Computed values

Within r2SCAN ΔSCF on r2SCAN+rVV10 geometries, a surface Si atom (bonded to 3 N, and to C of the adsorbate; 0.2 Å below the adsorbate-free surface's top heavy atom) beside intact adsorbed AlMe2Cl on bare (0001) β-Si3N4 (coverage 0.67 per nm²) (remark: its lab check passed, but had no case like this; the surface is metastable, as it has a lower form; at best metastable, as a reacted form is lower) is found to have a binding energy Eb of the silicon 2p3/2 level with respect to the vacuum level of the surface without adsorbates (calibrated to one measured line) of 106.48 eV, an EB(Si 2p3/2) − EB(substrate Si 2p3/2) of -0.33 eV, an initial-state contribution to the substrate-referenced silicon 2p3/2 binding-energy shift of -0.35 eV and a Si 2p3/2 final-state shift vs. the substrate line of 0.02 eV.
The reaction Ru(tmm)(CO)3 → Ru(tmm)(CO)2* + CO (Ru(tmm)(CO)3 = tricarbonyl(trimethylenemethane)ruthenium) at a full inhibitor layer of (dimethylamino)trimethylsilane (bound by SiMe3(NMe2) + H* → SiC3H9* + C2H7N; 2.5 per nm²), less one molecule per cell, on disordered RuO2 layer on Ru(0001), with 3.8 OH per nm² (a model of ruthenium's native oxide) (1.57 nm² cell, gas at 10 Pa) was studied in transition-state theory on r2SCAN+rVV10 (remark: not checked against measurements; from a constrained structure, not a true saddle; one patch of a glass that a learned potential made; the true top may be higher; with estimated vibrations), where its Arrhenius activation energy for reaction from the adsorbed state (250 °C) equals 1.10 eV, its log10 of the first-order pre-exponential factor for reaction of the adsorbed species in s⁻¹ at 250 °C equals 13.1, its log k (base 10, k in s⁻¹) for the surface reaction from the adsorbed state at 250 °C equals 2.5 and its log10 of the reactive sticking probability at 250 °C equals -9.0.